Computed values

formula & symmetry & case & functional & remark & result \\
\hline
Al₂AsSb & R3m, #160 & (11-20) plane strained biaxially by +2% & PBEsol+D3(BJ) & - & energy relative to the unstrained cell 8.369 meV/atom; mean in-plane stress, positive in tension 2.557 GPa \\
Sn₂Ge₃SiN₈ & Cm, #8 & (001) plane strained biaxially by +1% & GGA-PBEsol & - & energy relative to the unstrained cell 3.288 meV/atom; mean in-plane stress, positive in tension 4.831 GPa \\
Pb₂TiSnO₆ & Fm-3m, #225 & +1% uniaxial strain parallel to [110] & GGA-PBE & - & energy relative to the unstrained cell 0.340 meV/atom; uniaxial stress, positive in tension 1.176 GPa \\
LaY & P-6m2, #187 & (0001) plane strained biaxially by +3.6%, remaining dimensions unchanged & SCAN & doubtful & energy relative to the unstrained cell 17.34 meV/atom \\
PdAu₇ & Cmmm, #65 & -2% uniaxial strain parallel to [100] & PET-OMAD-S (machine-learned potential) & - & energy relative to the unstrained cell 1.853 meV/atom; uniaxial stress, positive in tension -1.949 GPa \\
Sn₅SiGe₆ & P3m1, #156 & (11-20) plane strained biaxially by -2% & LDA & doubtful & energy relative to the unstrained cell 8.556 meV/atom \\
ZnCd3S4 & Cm & +3% uniaxial strain along [001] & PBE+D3(BJ) & - & energy relative to the unstrained cell 3.405 meV/atom; uniaxial stress, positive in tension 1.548 GPa \\
zinc(II) oxide (ZnO) & - & -1% uniaxial strain parallel to [0001] & PET-OMAD-S (machine-learned potential) & - & energy relative to the unstrained cell 0.589 meV/atom; uniaxial stress, positive in tension -1.514 GPa \\